Computed values

crystal; space group; system; theory; mean distance to the closest neighbouring atom [Å]; geometric thickness (center to center of the outermost atoms) [Å]; avg. interlayer spacing [Å]
monoclinic W2MoS6; Cm, monoclinic; atomically thin sheet, 2-layer slab; PBE+D3(BJ); 2.405; 9.203; 6.053